r2SCAN predicts that VIr₃In₂ (P4/mmm) has a mean density of states in a window of roughly ±0.2 eV centred on EF of 0.670 states/eV per atom.

r2SCAN+D3(BJ)+SOC predicts that ScHfN₂ (P4/mmm) has a mean density of states in a window of roughly ±0.2 eV centred on EF of 0.205 states/eV per atom and an average band velocity magnitude at EF of 9.327 10⁵ m/s.

LDA predicts that Mg3Y3PtSi2 (P-62m) has a mean density of states in a window of roughly ±0.2 eV centred on EF of 0.424 states/eV per atom.

r2SCAN predicts that a (110) film of Fe2CuAl3 (about 8 Å thick, with Ag for the outermost Cu) has a mean density of states in a window of roughly ±0.2 eV centred on EF of 0.379 states/eV per atom, a degree of spin polarisation around EF of -24.17 % and a largest on-site spin moment of 2.625 μ_B.

r2SCAN gives Co₃Pt₅ (P4/mmm) a mean density of states in a window of roughly ±0.2 eV centred on EF of 0.745 states/eV per atom, a degree of spin polarisation around EF of -56.64 % and a largest on-site spin moment of 2.190 μ_B.

optB86b-vdW predicts that the (001) surface of Sc3BiTe2 (Immm) (6.2 Å film) has a mean density of states in a window of roughly ±0.2 eV centred on EF of 0.719 states/eV per atom.

LDA gives a (010) slab of PtPd₅GeSi₂ (Amm2) (thickness t = 22.3 Å) a mean density of states in a window of roughly ±0.2 eV centred on EF of 0.218 states/eV per atom.

PBEsol gives the (100) surface of Y2ZrCo2 (Immm) (5.6 Å film) a mean density of states in a window of roughly ±0.2 eV centred on EF of 1.282 states/eV per atom.

TASK predicts that a (001) slab of AuAl (P4/nmm) (thickness t = 15.8 Å) has a mean density of states in a window of roughly ±0.2 eV centred on EF of 0.210 states/eV per atom.

r2SCAN+D3(BJ)-ATM predicts that a (110) slab of TaAu₅ (C2/m) (thickness t = 11.1 Å) has a mean density of states in a window of roughly ±0.2 eV centred on EF of 0.449 states/eV per atom.

HSE06 gives a (100) slab of Ba₄LaO₅ (I4) (thickness t = 12.8 Å) a mean density of states in a window of roughly ±0.2 eV centred on EF of 0.205 states/eV per atom.

optPBE-vdW predicts that a (110) slab of ScHfRhZn (P4mm) (thickness t = 9.1 Å) has a mean density of states in a window of roughly ±0.2 eV centred on EF of 0.744 states/eV per atom.

r2SCAN gives the (11-20) surface of BaSc2S3 (P-3m1) (3.8 Å film) a mean density of states in a window of roughly ±0.2 eV centred on EF of 0.540 states/eV per atom.

LDA gives Mg2Rh3In (P4/mmm) a mean density of states in a window of roughly ±0.2 eV centred on EF of 0.468 states/eV per atom.

WC gives a (110) slab of LaRhGe (C2/m) (thickness t = 8.2 Å) a mean density of states in a window of roughly ±0.2 eV centred on EF of 0.859 states/eV per atom.

r2SCAN gives a (100) slab of Nb₆PtGa (I4/mmm) (thickness t = 4.8 Å) a mean density of states in a window of roughly ±0.2 eV centred on EF of 1.030 states/eV per atom.

vdW-DF-cx gives a (110) slab of Pt₂Au (I4/mmm) (thickness t = 9.9 Å) a mean density of states in a window of roughly ±0.2 eV centred on EF of 1.390 states/eV per atom.

BEEF-vdW gives the (110) surface of MgNb2Rh3 (P4/mmm) (6.2 Å film) a mean density of states in a window of roughly ±0.2 eV centred on EF of 0.896 states/eV per atom.

mBEEF gives a (101̄0) slab of MgCu₂In (P6₃/mmc) (thickness t = 11.3 Å) (remark: doubtful) a mean density of states in a window of roughly ±0.2 eV centred on EF of 0.373 states/eV per atom.

vdW-DF-C09 predicts that Co₂PdSi₂ (P4/mbm) has a mean density of states in a window of roughly ±0.2 eV centred on EF of 0.541 states/eV per atom.

r2SCAN gives a (110) slab of plutonium monoarsenide (Fm3̄m) (thickness t = 12.2 Å) a mean density of states in a window of roughly ±0.2 eV centred on EF of 0.971 states/eV per atom, a degree of spin polarisation around EF of 96.09 % and a largest on-site spin moment of 5.209 μ_B.

r2SCAN gives the (11-20) surface of La6NbO12 (R-3) (10.2 Å film) a mean density of states in a window of roughly ±0.2 eV centred on EF of 0.840 states/eV per atom.

PBEsol gives a (100)-oriented slab of CaCo₂P₂ (thickness: approx. 8 Å, indexing: ordered cell, substitution: Mg for outermost Ca) a mean density of states in a window of roughly ±0.2 eV centred on EF of 0.765 states/eV per atom.

r2SCAN predicts that a (101̄0) slab of NiIn₆Bi₂ (P6̄2m) (thickness t = 6.9 Å) (remark: doubtful) has a mean density of states in a window of roughly ±0.2 eV centred on EF of 0.433 states/eV per atom.